{"formula": "bare (0001) face of ruthenium", "case": "reaction [C9H15N2]* + HfCl4 → Cl* + [C9H15N2]HfCl3* at a full inhibitor layer of 1,3-diisopropylimidazol-2-ylidene (bound by IiPr → C9H15N2* + ½ H2; 1.9 per nm²), 1.57 nm² supercell, gas pressure 10 Pa", "xc": "transition-state theory on rev-vdW-DF2//r2SCAN+rVV10", "remark": "not checked against measurements; with estimated vibrations", "log10 k_fwd (k_fwd in s⁻¹, adsorbed reactant) at 250 °C": -8.0}
{"formula": "a-Si3N4 with 4.3 NH2/nm² and 4.3 NH/nm²", "case": "reaction N-[C6H12BO2]* + Ru(EtCp)2 → N-Ru(EtCp)* + [C6H12BO2]EtCp (Ru(EtCp)2 = bis(ethylcyclopentadienyl)ruthenium) at a full inhibitor layer of pinacolborane (bound by HBpin + H* → BC6H12O2* + H2; 1.7 per nm²), less one molecule per cell,, 1.16 nm² supercell, gas pressure 10 Pa", "xc": "transition-state theory on ωB97M-V//r2SCAN+rVV10", "remark": "not checked against measurements; from a constrained structure, not a true saddle; its edge-sharing tetrahedra may be unusually reactive; one patch of a glass that a learned potential made; the slab has a lower form; with estimated vibrations", "log10 k_fwd (k_fwd in s⁻¹, adsorbed reactant) at 250 °C": -49.3}
{"formula": "amorphous Al2O3 with 7.2 OH per nm²", "case": "reaction O-[C3H9Si]* + InMe3 → O-InMe2* + [C3H9Si]Me (InMe3 = trimethylindium) at a full inhibitor layer of (dimethylamino)trimethylsilane (bound by SiMe3(NMe2) + H* → SiC3H9* + C2H7N; 2.7 per nm²), less one molecule per cell,, 1.11 nm² cell, gas at 10 Pa", "xc": "transition-state theory on HSE06-D3(BJ)//r2SCAN+rVV10", "remark": "not checked against measurements; its electronic state is in doubt; one patch of a glass that a learned potential made; the slab has a lower form; with estimated vibrations", "log10 k_fwd (k_fwd in s⁻¹, adsorbed reactant) at 250 °C": -22.9}
{"formula": "dried amorphous SiO2, with strained, exposed Si and 1.4 free OH per nm²", "case": "reaction HfCl4 → HfCl3* + Cl*, 1.45 nm² cell, gas at 10 Pa", "xc": "transition-state theory on HSE06-D3(BJ)//r2SCAN+rVV10", "remark": "r2SCAN+rVV10 missed its lab check on sticking probabilities; one patch of a glass that a learned potential made; other bonds change too; the slab has a lower form; with estimated vibrations", "log10 k_fwd (k_fwd in s⁻¹, adsorbed reactant) at 250 °C": 2.9}
{"formula": "bare (110) face of molybdenum", "case": "reaction Ru(tmm)(CO)3 → C7H5O3Ru* + H* (by C-H scission; Ru(tmm)(CO)3 = tricarbonyl(trimethylenemethane)ruthenium) at a full inhibitor layer of acetic acid (bound by AcOH → C2H3O* + O* + ½ H2; 3.9 per nm²), less one molecule per cell,, 1.54 nm² supercell, gas pressure 10 Pa", "xc": "transition-state theory on rev-vdW-DF2//r2SCAN+rVV10", "remark": "not checked against measurements; with estimated vibrations", "log10 k_fwd (k_fwd in s⁻¹, adsorbed reactant) at 250 °C": 4.0, "log10 of the probability of reaction per gas-surface collision at 250 °C": -10.4}
{"formula": "bare TiC(100) slab", "case": "reaction RuO4 → RuO2* + O* + O*, 1.21 nm² supercell, gas pressure 10 Pa", "xc": "transition-state theory on optB88-vdW//r2SCAN+rVV10", "remark": "r2SCAN+rVV10 missed its lab check on sticking probabilities; a structure isn't fully relaxed; its electronic state is in doubt; the path was followed in a higher electronic state", "log10 k_fwd (k_fwd in s⁻¹, adsorbed reactant) at 250 °C": 3.3}
{"formula": "hydroxylated monoclinic HfO2(-111), with 2.3 terminal OH and 2.3 bridging OH per nm²", "case": "reaction Ru(tmm)(CO)3 → Ru(tmm)(CO)2* + CO (Ru(tmm)(CO)3 = tricarbonyl(trimethylenemethane)ruthenium) at a full inhibitor layer of (dimethylamino)trimethylsilane (bound by SiMe3(NMe2) + H* → SiC3H9* + C2H7N; 3.1 per nm²), less one molecule per cell,, 1.31 nm² cell, gas at 10 Pa", "xc": "transition-state theory on ωB97M-V//r2SCAN+rVV10", "remark": "not checked against measurements; the reference layer relaxed to a lower form; with estimated vibrations", "log10 k_fwd (k_fwd in s⁻¹, adsorbed reactant) at 250 °C": -10.0}
{"formula": "unpassivated (010)-oriented NiSi (Pnma axes, with b the smallest lattice constant)", "case": "reaction Ru(tmm)(CO)3 → Ru(tmm)(CO)2* + CO* (Ru(tmm)(CO)3 = tricarbonyl(trimethylenemethane)ruthenium) at a full inhibitor layer of butanethiol (bound by BuSH → C4H9S* + H*; 4.4 per nm²), 1.13 nm² supercell, gas pressure 10 Pa", "xc": "transition-state theory on rev-vdW-DF2//r2SCAN+rVV10", "remark": "not checked against measurements; the slab has a lower form; with estimated vibrations", "log10 k_fwd (k_fwd in s⁻¹, adsorbed reactant) at 250 °C": -9.3}